Computed values

Crystal  Symmetry  Method  ΔE<sub>f</sub> [eV/atom]  observed
TiNb<sub>2</sub>S<sub>9</sub>  P2<sub>1</sub>/m  vdW-DF-cx  -0.97  -
Ge<sub>3</sub>Te<sub>2</sub>O<sub>12</sub>  R-3  r2SCAN  -1.34  -
CaZn<sub>2</sub>As<sub>2</sub>  P-3m1  r2SCAN  -0.81  -
TlAu3Ga2O6  P63/mcm  r2SCAN  -1.02  -
Ag<sub>2</sub>AuRhS<sub>4</sub>  Pbam  HSE06  -0.31  -
Hf2TiB6  P6/mmm  r2SCAN  -1.07  -
Na2AgAuS2  C2/m  r2SCANh  -0.75  -
Ti<sub>5</sub>VGe<sub>12</sub>  F222  r2SCAN  -0.35  -
Ba<sub>3</sub>Th<sub>3</sub>Au<sub>6</sub>Sb<sub>8</sub>  R3  r2SCAN+rVV10  -0.89  -
Al<sub>3</sub>Si<sub>9</sub>O<sub>3</sub>N<sub>13</sub>  P6<sub>3</sub>/m  r2SCAN  -1.64  -
wolframite-type MnMoO4  P2/c  r2SCAN  -2.16  MnMoO4 (C2/m): formation enthalpy -1192 kJ/mol (298 K)
cubic SrVO<sub>3</sub>  Pm-3m  r2SCAN  -3.04  -
CrTiO<sub>3</sub>  R3c  r2SCAN  -2.78  -
BiCdO<sub>2</sub>Cl  Pnma  HSE06+D3  -1.24  -
Sr<sub>2</sub>ZrTi(BO<sub>3</sub>)<sub>4</sub>  R-3  r2SCAN  -3.11  -
Re<sub>3</sub>CoOs  Pmma  r2SCAN  -0.03  -
NaSbO<sub>2</sub>  Cc  r2SCAN+rVV10  -1.62  -
Co<sub>3</sub>Mn<sub>10</sub>N<sub>13</sub>  C2/m  r2SCAN  -0.41  -
Sc<sub>2</sub>Ti<sub>3</sub>Sn<sub>3</sub>  P6<sub>3</sub>/mcm  r2SCAN  -0.41  -
Y<sub>4</sub>MgAg<sub>3</sub>  Im-3m  PBEsol  -0.26  -
SmHfZr<sub>4</sub>GeNbO<sub>16</sub>  P2  r2SCAN  -3.32  -
CdHfN2  P3m1  r2SCAN  -0.97  -
SiTe  R3m  r2SCAN+rVV10  0.23  -
Tl<sub>2</sub>SnSe<sub>2</sub>  R-3m  r2SCAN+rVV10  -0.43  -
Lu<sub>4</sub>Pt<sub>3</sub>N<sub>4</sub>  P-43m  r2SCAN+rVV10  -0.73  -
Cu<sub>4</sub>Ge<sub>2</sub>HI<sub>4</sub>Br  P-3m1  HSE06+D3  -0.23  -
Cs6Rb2Pd  Fm-3m  r2SCAN+rVV10  0.04  -
KCaWReO<sub>8</sub>  I4<sub>1</sub>/a  r2SCAN  -2.43  -
r-BS  -  optB86b-vdW  -0.46  -
Na<sub>7</sub>ScSe<sub>2</sub>  R-3m  r2SCAN  -0.71  -
Tl<sub>2</sub>CuCdScTe<sub>4</sub>  C2/m  r2SCAN  -0.67  -
SrLaRu<sub>2</sub>O<sub>6</sub>  Pmn2<sub>1</sub>  r2SCAN  -2.23  -